Calculated properties

Within HSE06 on r2SCAN geometries, an O atom (bonded to 3 In and 1 Ga; 4.00 Å from the defect) at an O vacancy holding two H (charge +2; as one H on metal and a hydroxyl; the missing O was bonded to 3 In and 1 Zn; nearest metals In at 2.0 Å, Zn at 2.1 Å, In at 2.3 Å, In at 2.7 Å and Ga at 3.1 Å) in amorphous In-Ga-Zn oxide (In:Ga:Zn = 4:2:3) (remark: such values missed their lab check; a learned potential made the glass; the sign means little, as η is near 1) is found to have an electric quadrupole coupling constant C_Q of the O-17 nucleus of 2.37 MHz. Within DFT-r2SCAN, a V_O + NH complex near the a-Al2O3/a-InGaZn4O7 interface (0.1 Å into the amorphous Al2O3 from interface 1) (remark: one site in one model; a metastable level in HSE06; the passivant doesn't stay bonded at the defect; includes a wider rearrangement of the stack; the same calculation in HSE06 missed its lab check) is found to have a (+2/+1) charge transition level above the VBM of amorphous InGaZn4O7 of 0.87 eV. Within RPBE//r2SCAN+rVV10, the etch step *Ga + *OH + HBr(g) → *Ga-Br + H2O(g) (HBr turning OH into H2O, with its Br going to Ga) on amorphous InGaZnO4 with 6.9 OH per nm² (1.16 nm² cell) (remark: not checked against measurements; one patch of a glass that a learned potential made; the surface is metastable, as it has a lower form) is found to have an adsorption energy of the unreacted molecule (negative = exothermic) of 0.03 eV, a reaction energy at infinite separation of both reactants and products of -0.92 eV, a ΔE from separated reactants to adsorbed products, prior to desorption of -1.25 eV and a ΔE_des of the gaseous product of 0.33 eV. C on As's site in monoclinic As2Se3 (P21/c) (on the 4e site with 3 Se neighbours at a mean 2.42 Å) was studied in DFT-HSE06 (remark: not checked against measurements), where its zero-phonon transition energy for hole capture by the q = -1 defect equals 1.49 eV, its Franck–Condon shift for hole capture at charge -1 equals 0.20 eV, its mean phonon energy Eph for capture of a hole by the -1 charge state equals 36 meV, its classical energy barrier for hole capture by multiphonon emission at charge -1 equals 2.12 eV, its emission peak energy for radiative hole capture in charge state -1 equals 1.29 eV and its full width at half maximum of the emission band at 300 K for hole capture at charge -1 equals 0.26 eV. the dissociation of adsorbed MoI2 into adsorbed MoI and I on Mo/N-terminated β-Mo2N(001) was studied in harmonic transition-state theory on rev-vdW-DF2 (remark: this method missed its lab check on barriers; the program warned about an electronic state), where its log10 of the forward rate constant in s⁻¹ at 200 °C equals 11.7, its log10 of the forward rate constant in s⁻¹ at 300 °C equals 11.9 and its log10 of the forward rate constant in s⁻¹ at 400 °C equals 12.0. Within DFT-r2SCAN, B incorporated on the Si sublattice paired with an O vacancy in quartz (SiO2) (P3_221) (charge +1, C1 symmetry, local vibrational mode: the 3rd highest of 4, in a phonon gap) (remark: its lab check passed, but had no case like this) is found to have a harmonic vibrational wavenumber of 931 cm^-1 and an ω_harm (defect B: ¹¹B → ¹⁰B) of 938 cm^-1. Within DFT-HSE06, Li incorporated on the Hf sublattice in baddeleyite-type HfO2 (net spin 1 μB at charge -2 and 0 μB at charge -3) (remark: one charge is never the lowest (negative U); the host also self-traps holes; such energies were too low in their lab check) is found to have a vertical excitation energy from the VBM to the defect level, initial charge state -2 of 2.89 eV. bromine-doped 2H-WS2 (P63/mmc) at a doping level of 5.7×10²⁰ atoms/cm³ (1.56% S-site substitution) (bulk layered crystal, periodic array of neutral dopants, at the undoped r2SCAN+rVV10 lattice, no spin-orbit coupling) was studied in r2SCAN on r2SCAN+rVV10 geometries (remark: not checked against measurements; one dopant per cell can't show mixed charge states), where its free-electron-to-donor ratio n/ND equals 1.